DFT results

r2SCAN predicts that the Zr-Pd-Au compound Zr4PdAu [Cmmm, #65] has a ρλ product along the least favorable axis of 22.1 ×10⁻¹⁶ Ω m². r2SCAN gives the Y-Ni-Al compound YNiAl [P-62m, #189] a Fermi-level density of states of 0.78 per eV per atom. r2SCAN+rVV10 gives C14H10N2OS [Pc, #7] a ΔE(VB1–VB2) of 0.02 eV. r2SCAN predicts that the La-Al-Sn compound La3Al4Sn2 [P-62m, #189] has a ρλ product along the least favorable axis of 120 ×10⁻¹⁶ Ω m².